Computed values

Calculations on Er4Ge6Os7 in Im-3m, No. 229 with DFT (r2SCAN) yield a mean Bader charge (Er) of 1.64 e, a mean Bader charge (Os) of -0.74 e and a mean Bader charge (Ge) of -0.23 e. With DFT (r2SCAN), we obtain for VCoAs in P-62m a mean Bader charge (V) of 1.12 e, a mean Bader charge (Co) of -0.14 e and a mean Bader charge (As) of -0.98 e. Calculations on N8Na4NpTa3 in R-3m, No. 166 with DFT (r2SCAN) yield a mean Bader charge (Na) of 0.85 e, a mean Bader charge (Np) of 2.21 e, a mean Bader charge (Ta) of 2.57 e and a mean Bader charge (N) of -1.66 e. Calculations on NiPt5Zn6 in P2/m, No. 10 with DFT (r2SCAN) yield a mean Bader charge (Ni) of -0.01 e, a mean Bader charge (Pt) of -0.73 e and a mean Bader charge (Zn) of 0.61 e. Calculations on MgPd2Sc in Fm-3m, No. 225 with DFT (r2SCAN) yield a mean Bader charge (Sc) of 1.63 e, a mean Bader charge (Mg) of 1.56 e and a mean Bader charge (Pd) of -1.60 e. Calculations on CuRh5Zn6 in Immm, No. 71 with DFT (r2SCAN) yield a mean Bader charge (Rh) of -0.52 e, a mean Bader charge (Cu) of 0.04 e and a mean Bader charge (Zn) of 0.43 e. Calculations on Fe5Ni2Ir in I4/mmm with DFT (r2SCAN) yield a mean Bader charge (Fe) of 0.36 e, a mean Bader charge (Ni) of -0.29 e and a mean Bader charge (Ir) of -1.22 e. With DFT (r2SCAN), we obtain for CuS3ScSn in P21/m, No. 11 a mean Bader charge (Cu) of 0.44 e, a mean Bader charge (Sc) of 1.85 e, a mean Bader charge (Sn) of 1.13 e and a mean Bader charge (S) of -1.14 e. With DFT (r2SCAN), we obtain for Al4Pd2ScSr in Amm2, No. 38 a mean Bader charge (Sr) of 1.27 e, a mean Bader charge (Sc) of 1.54 e, a mean Bader charge (Pd) of -3.04 e and a mean Bader charge (Al) of 0.81 e. Calculations on ScNiRhPt in Pmmm with DFT (r2SCAN) yield a mean Bader charge (Sc) of 1.62 e, a mean Bader charge (Ni) of -0.01 e, a mean Bader charge (Rh) of -0.59 e and a mean Bader charge (Pt) of -1.02 e. With DFT (r2SCAN), we obtain for B4Eu4F2O11 in C2/c, No. 15 a mean Bader charge (Eu) of 2.18 e, a mean Bader charge (B) of 2.42 e, a mean Bader charge (O) of -1.52 e and a mean Bader charge (F) of -0.83 e. Calculations on Ga2SiTi3Zr3 in P-62m, No. 189 with DFT (r2SCAN) yield a mean Bader charge (Zr) of 1.16 e, a mean Bader charge (Ti) of 0.92 e, a mean Bader charge (Ga) of -1.91 e and a mean Bader charge (Si) of -2.46 e. With DFT (r2SCAN), we obtain for SSc2Se in R3m, No. 160 a mean Bader charge (Sc) of 1.58 e, a mean Bader charge (Se) of -1.41 e and a mean Bader charge (S) of -1.75 e. Calculations on AgAu6Y in C2/m, No. 12 with DFT (r2SCAN) yield a mean Bader charge (Y) of 1.86 e, a mean Bader charge (Ag) of 0.28 e and a mean Bader charge (Au) of -0.36 e. With DFT (r2SCAN), we obtain for IrSc2Y in Cmcm, No. 63 a mean Bader charge (Y) of 1.22 e, a mean Bader charge (Sc) of 0.98 e and a mean Bader charge (Ir) of -3.18 e. Calculations on Ca2Ga3Pd4Si in P-4m2, No. 115 with DFT (r2SCAN) yield a mean Bader charge (Ca) of 1.44 e, a mean Bader charge (Pd) of -0.94 e, a mean Bader charge (Ga) of 0.23 e and a mean Bader charge (Si) of 0.18 e. Calculations on La6Ru3Te in P21/m, No. 11 with DFT (r2SCAN) yield a mean Bader charge (La) of 1.15 e, a mean Bader charge (Ru) of -1.84 e and a mean Bader charge (Te) of -1.36 e. Calculations on Br2I4LiU in C2/m, No. 12 with r2SCAN+rVV10 yield a mean Bader charge (Li) of 0.90 e, a mean Bader charge (U) of 2.05 e, a mean Bader charge (I) of -0.46 e and a mean Bader charge (Br) of -0.56 e. With r2SCAN+rVV10, we obtain for CFN5O3S5 in P-1, No. 2 a mean Bader charge (C) of 1.92 e, a mean Bader charge (N) of -1.51 e, a mean Bader charge (S) of 2.06 e, a mean Bader charge (O) of -1.33 e and a mean Bader charge (F) of -0.73 e. With DFT (r2SCAN), we obtain for Sr3Au6Sn2Si in P-3m1 a mean Bader charge (Sr) of 1.47 e, a mean Bader charge (Au) of -0.89 e, a mean Bader charge (Sn) of -0.05 e and a mean Bader charge (Si) of 1.06 e. With DFT (r2SCAN), we obtain for K2Pd3S4 in Fddd a mean Bader charge (K) of 0.84 e, a mean Bader charge (Pd) of 0.25 e and a mean Bader charge (S) of -0.61 e. Calculations on Ba3GeO5 in P-43m, No. 215 with DFT (r2SCAN) yield a mean Bader charge (Ba) of 1.56 e, a mean Bader charge (Ge) of 2.38 e and a mean Bader charge (O) of -1.41 e. Calculations on ScSeTeY in R3m, No. 160 with DFT (r2SCAN) yield a mean Bader charge (Y) of 1.67 e, a mean Bader charge (Sc) of 1.48 e, a mean Bader charge (Te) of -1.41 e and a mean Bader charge (Se) of -1.75 e. Calculations on CrNi5Ir6 in C2/m with DFT (r2SCAN) yield a mean Bader charge (Cr) of 1.08 e, a mean Bader charge (Ni) of 0.28 e and a mean Bader charge (Ir) of -0.41 e.